Simulation summary

crystal & functional & minimum interfacial distance [Å] & interface dipole barrier [eV] \\
\hline
cubic LaAlO3(100) with a face-centered cubic Pd(100) overlayer, coincidence cell 2 & r2SCAN+rVV10 & 2.12 & 1.82 \\